Simulation summary

compound & symmetry & case & theory & remark & result \\
\hline
1T-HfTe2 & P-3m1 & - & r2SCAN+D3(BJ) & - & density of states within about 0.4 eV of the Fermi level 0.206 states/eV per atom \\
KLi2AsBr6 & R-3 & - & HSEsol & - & computed band gap 3.92 eV \\
SrMgCu10 & Pmmm & neutral Cu vacancy (site 5 of 5), 24-atom cell & MS-PBEl & - & density of states within about 0.4 eV of the Fermi level 0.330 states/eV per atom \\
Ag2HgGeS3Se & Cm, no. 8 & - & PBEsol & - & lowest optical phonon at the zone centre (negative if imaginary) 21.40 cm⁻¹ \\
LiNbO2 & P6_3/mmc, no. 194 & Na dopant on a Li site, 12.5% Na doping & r2SCAN & - & lattice constant a 2.912 Å; lattice constant c 10.57 Å; mean distance from the doped site to its 6 nearest neighbours 2.202 Å; change in volume per atom 2.117 % \\
orthorhombic perovskite SrNbO3 & - & - & PBEsol+DMFT & - & largest lasting moment of a d shell in the paramagnet 0.194 μB; largest instantaneous moment of a d shell 1.494 μB; mass enhancement of the quasiparticles 1.237 \\
LaBS3 & P2_1/m, no. 11 & - & SevenNet-0 (machine-learned potential) & - & formation energy -1.32 eV/atom \\
Cd3HgS2SeTe & Amm2, no. 38 & - & PET-OMat-S (machine-learned potential) & - & transverse speed of sound in a polycrystal 1.552 km/s; elastic Debye temperature 167.9 K \\
La2Au3Al4Si2 & Cmmm & - & OFR2 & - & density of states within about 0.4 eV of the Fermi level 0.369 states/eV per atom \\
PtPd2Te6(11-20) surface & R-3, no. 148 & thickness t = 10.5 Å & HSE06 & doubtful: it includes the strain energy of another functional's geometry & surface energy 0.36 J/m2 \\
Ta3WMn2 & P4/mmm & (101) surface, 11.7 Å film & LDA & doubtful: the result may owe much to the strain of another method's geometry & largest spin moment on one atom 3.791 μB \\
W2SeTe3 & P2/m, no. 10 & two-dimensional crystal, 2 layers thick & HSE06 & - & electron affinity 3.40 eV \\